DFT results

Within HSE, O-deficient site (V_O) with added S close to the a-HfO2/a-In2O3 interface (0.6 Å deep in a-In2O3, measured from interface 1) (remark: one site in one model; shallow levels aren't counted; the passivant doesn't stay bonded at the defect; includes a wider rearrangement of the stack; a more oxidized form may be more stable) is found to have an equilibrium charge state for EF = E_VBM of a-In2O3 of 6 e.